Calculated properties

| Crystal | Symmetry | Case | Theory | Remark | Substitution energy [eV] |
|---|---|---|---|---|---|
| η-Ti₄Ni₂O | - | substitutional tin impurity at the titanium site (Sn_Ti) (16-fold site), 1 in 16 | HSE | doubtful | 1.33 |
| Ba₂CdAsBi | Cmc2₁ | substitutional silicon impurity at the arsenic site (Si_As), 1 in 6 | PET-OMat-S (machine-learned potential) | - | 1.89 |
| Y₈As₄P₃S | R3̄m | substitutional antimony impurity at the phosphorus site (Sb_P), 1 in 6 | HSE | - | 1.39 |
| TaAs (tantalum arsenide) | I4₁md | substitutional beryllium impurity at the arsenic site (Be_As), 1 in 18 | BEEF-vdW | doubtful: it includes the strain energy of another functional's geometry | 2.52 |